Calculated properties

DD-PBE0 on HSE06 geometries run on baddeleyite (zirconia), defect pair of substitutional carbon on the oxygen site and interstitial hydrogen, charge 0, spin 1/2, on the O site with 3 Zr at a mean 2.09 Å, about C1 symmetry, nucleus: Zr with 6 O at 2.10 to 2.24 Å, 1 C at 2.21 Å and 1 H at 2.25 Å, 2.21 Å from the atom with the most spin (remark: this charge is never the stable one; the isotropic part lacks core polarization) finished: axial hyperfine parameter b of ⁹¹Zr (defined by A∥ = a + 2b) = -4.40 MHz
r2SCAN+rVV10 run on a-SiO2 slab with 4.1 surface OH per nm², Ge2H6 adsorbed, slab cell with a surface area of 1.45 nm² (remark: one patch of a glass that a learned potential made; the slab has a lower form) finished: difference in cell dipole moment, after minus before adsorption (positive if its positive end points outward) = 0.00 e Å, shift in the adsorption energy due to zero-point vibrations = 0.02 eV, entropy change upon adsorption within the harmonic approximation, T = 250 °C, p = 1 bar = -146 J/(mol K)
transition-state theory with Eckart tunneling on ωB97M-V//ωB97X-D3(BJ) run on gas-phase ligand exchange Si(CH3)3(N(CH3)2) + Si2H6 → SiH(CH3)3 + CH3N(CH3)SiH2SiH3 (remark: not checked against measurements) finished: common logarithm of the high-pressure limiting rate coefficient in cm³ molecule⁻¹ s⁻¹ at 100 °C = -33.1, common logarithm of the high-pressure limiting rate coefficient in cm³ molecule⁻¹ s⁻¹ at 200 °C = -29.5, common logarithm of the high-pressure limiting rate coefficient in cm³ molecule⁻¹ s⁻¹ at 300 °C = -27.0, common logarithm of the high-pressure limiting rate coefficient in cm³ molecule⁻¹ s⁻¹ at 400 °C = -25.3
r2SCAN+rVV10 run on hydroxyl-terminated hexagonal La2O3(0001) with a surface OH density of 10.0 nm⁻², reaction O-H* + SiMe3(NMe2) → O-SiMe3* + HNMe2 (first ligand exchange), lateral cell area of 1.20 nm² finished: R(H-N) in the transition-state geometry, new bond = 1.60 Å, R(Si-O) in the transition-state geometry, new bond = 1.77 Å, R(O-H) in the transition-state geometry, bond broken = 1.03 Å, R(Si-N) in the transition-state geometry, bond broken = 2.09 Å, lower bound on the imaginary vibrational wavenumber of the transition state = 74 cm⁻¹
PBEsol on HSE06 geometries run on diamond cubic silicon (space group Fd-3m, no. 227), tin-vacancy complex, charge -1, spin 1/2, about C2h symmetry, nucleus: Si with 3 Si at 2.34 to 2.40 Å and 1 Sn at 2.84 Å, with the most spin, mean of 4 alike (remark: sensitive to the k-mesh; the isotropic part lacks core polarization) finished: isotropic part of the ²⁹Si hyperfine tensor = -105 MHz, anisotropic ²⁹Si hyperfine constant b (A∥ = a + 2b) = -13.2 MHz
HSE06-D3(BJ)//r2SCAN+rVV10 run on a-InGaZnO4 slab with 6.9 surface OH per nm², tetrakis(dimethylamido)hafnium adsorbed on a full inhibitor layer of butanethiol (bound by BuSH + OH* → C4H9S* + H2O; 5.2 per nm²), less one molecule per cell,, slab cell with a surface area of 1.16 nm² (remark: not checked against measurements; one patch of a glass that a learned potential made; the slab has a lower form) finished: non-dissociative adsorption energy (negative if bound) = -0.63 eV
optB86b-vdW run on a 5-layer stack of BN in Ab Bc Ca Bc Cb stacking, sites lettered from the bottom, anions in capitals (remark: not checked against measurements) finished: atom-averaged electrostatic potential of layer 2 minus that of layer 1 (counting from the bottom) = 163.2 mV, atom-averaged electrostatic potential of layer 3 minus that of layer 2 (counting from the bottom) = 141.0 mV, atom-averaged electrostatic potential of layer 4 minus that of layer 3 (counting from the bottom) = -137.6 mV, atom-averaged electrostatic potential of layer 5 minus that of layer 4 (counting from the bottom) = -26.0 mV
HSE06 on r2SCAN geometries run on a-InGaZnO (In:Ga:Zn = 5:1:3), O atom (bonded to 2 In and 1 Ga; to 3 In and 1 Ga without the defect; 3.66 Å from the defect) at interstitial H (charge +1; as a hydroxyl; nearest metals Zn at 2.4 Å, In at 2.7 Å, In at 2.9 Å, In at 2.9 Å and In at 2.9 Å) (remark: such values missed their lab check; a learned potential made the glass; includes a lasting rearrangement of the glass) finished: C_Q (e²qQ/h) of ¹⁷O = 4.14 MHz
r2SCAN+rVV10 run on amorphous-phase Hf2Si2O5N2, reaction Hf-N + HF → Hf-F + H-N of one molecule with one Hf-N bond, at one 2.09 Å bond picked for a low transition state, with the attacked Hf bonded to 3 O and 3 N, and the leaving N to 1 Si and 2 Hf at angles of 111° and 122° to the bond, in the product (remark: a learned potential made the glass; other bonds change too; the molecule falls apart with no barrier; the attacked bond doesn't fully break) finished: distance between the attacked Hf and the leaving N = 2.27 Å, d(Hf–F) between the attacked atom and the F from the molecule = 2.21 Å, d(F_molecule–H_transferred) = 3.56 Å, interatomic distance between the departing N and the migrating H = 1.04 Å
r2SCAN-D4//PBE0-D3(BJ) run on gas-phase reaction Nb(N(CH3)2)5 → Nb(CH3NCH2)(N(CH3)2)3 + HN(CH3)2 (remark: not checked against measurements) finished: enthalpy of reaction at 298 K = 81.9 kJ mol⁻¹
r2SCAN run on alpha-Al2O3 (space group R-3c), Zr on Al's site, charge +1 (remark: such values missed their lab check, which had only other elements) finished: initial-state Al 2p BE shift vs. the perfect crystal (avg. of 4 atoms, 2.9 Å from defect center) = 0.51 eV, initial-state Al 2p BE shift vs. the perfect crystal (avg. of 2 atoms, 3.2 Å from defect center) = 0.39 eV
rev-vdW-DF2 run on Ni(tmeda)Cl2 adsorbed on Ni/Si-terminated NiSi(111) precovered with 2.6 Si per nm², 1.54 nm² cell, tmeda: tetramethylethylenediamine (remark: this method missed its lab check on clean surfaces; an adsorbed state may be short-lived; it may split as it lands) finished: change in adsorption energy relative to the clean surface (positive = weaker binding) = 0.31 eV